First-principles data

PBEsol+SOC predicts that IrKTe2 (P-3m1) has a hole effective mass (harmonic mean over directions) of 0.530 m0.
HSE06 hybrid DFT gives NbTaAs2O10 (Amm2) (remark: doubtful) a hole effective mass (harmonic mean over directions) of 2.313 m0.
r2SCAN meta-GGA gives Li3PSSe3 (Cm) a hole effective mass (harmonic mean over directions) of 1.104 m0.
mTASK predicts that ordered Zn0.8Hg0.2S (R3m) has a hole effective mass (harmonic mean over directions) of 0.658 m0.
DFT (PBEsol) predicts that ordered Sr2Ge0.5Sn0.5 (R-3m) has a hole effective mass (harmonic mean over directions) of 0.464 m0, a Voigt–Reuss–Hill shear modulus of 16.48 GPa, an isotropic Young's modulus in the Voigt–Reuss–Hill (VRH) scheme of 41.31 GPa, a C11 of 48.05 GPa and a C12 of 16.41 GPa.
DFT (PBEsol) gives MgPdO3 (R-3) (remark: doubtful) a hole effective mass (harmonic mean over directions) of 2.975 m0.
HSE06 hybrid DFT predicts that Pb4Br4ICl3 (Cm) (remark: doubtful) has a hole effective mass (harmonic mean over directions) of 1.833 m0.
LMBJ gives SnZrTe4 (I-4) a hole effective mass (harmonic mean over directions) of 0.620 m0.
DFT (PBEsol) gives Ga2HgSe2 (R-3m) (remark: doubtful: it relaxed to a cell whose proportions differ from the given one's by over 8%) a hole effective mass (harmonic mean over directions) of 0.225 m0, a Voigt–Reuss–Hill shear modulus of 11.18 GPa, an isotropic Young's modulus in the Voigt–Reuss–Hill (VRH) scheme of 28.55 GPa, a C11 of 70.15 GPa and a C12 of 18.61 GPa.
r²SCAN+SOC gives HgCd2SSe2 (P3m1) a hole effective mass (harmonic mean over directions) of 0.104 m0.
HSE06 hybrid DFT gives Al2CS (I-42d) (remark: doubtful) a hole effective mass (harmonic mean over directions) of 0.492 m0.
DFT (PBEsol) predicts that HfNa2Cs2Se3S (P1) has a hole effective mass (harmonic mean over directions) of 2.225 m0, a Voigt–Reuss–Hill shear modulus of 4.36 GPa, an isotropic Young's modulus in the Voigt–Reuss–Hill (VRH) scheme of 11.35 GPa, a ν_VRH of 0.303 and a polycrystalline longitudinal sound velocity of 2.014 km s⁻¹.
DFT-LDA predicts that Al2Zn3O6 (R3m) has a hole effective mass (harmonic mean over directions) of 1.244 m0.
SCAN+rVV10 gives AgSc5Se8 (F-43m) a hole effective mass (harmonic mean over directions) of 0.662 m0.
MGGAC predicts that Ag2GeS3 (Cc) has a hole effective mass (harmonic mean over directions) of 0.851 m0.
r2SCAN meta-GGA predicts that LaLuCu2O2Te2 (P4mm) has a hole effective mass (harmonic mean over directions) of 0.425 m0.
DFT (PBEsol) gives SnPtSe (Pca21) (remark: doubtful: the gap is so narrow that the bands may be inverted) a hole effective mass (harmonic mean over directions) of 0.353 m0.
OFR2 predicts that AuVO3 (R-3) has a hole effective mass (harmonic mean over directions) of 1.655 m0.
AM05+U gives ZnCd2MgO4 (R3m) (remark: doubtful: the gap is so narrow that the bands may be inverted) a hole effective mass (harmonic mean over directions) of 0.398 m0.
DFT (PBEsol) gives MgLiRbO2 (C2/m) (remark: doubtful) a hole effective mass (harmonic mean over directions) of 3.005 m0.
rev-vdW-DF2 predicts that In4CsBr5 (I4/m) has a hole effective mass (harmonic mean over directions) of 0.708 m0.
LDA+SOC gives CdFrICl2 (P4/mmm) a hole effective mass (harmonic mean over directions) of 0.444 m0, a Voigt–Reuss–Hill shear modulus of 15.44 GPa, an isotropic Young's modulus in the Voigt–Reuss–Hill (VRH) scheme of 40.56 GPa, a Γ-point frequency of the computational cell's topmost phonon branch of 202.5 1/cm, a ν_VRH of 0.313 and a polycrystalline longitudinal sound velocity of 3.163 km s⁻¹.
MVS gives W2O2I5Br3 (P1) (remark: doubtful) a hole effective mass (harmonic mean over directions) of 0.839 m0.
DFT-LDA predicts that AuBaH3 (R3m) (remark: doubtful: the gap is so narrow that the bands may be inverted) has a hole effective mass (harmonic mean over directions) of 1.213 m0.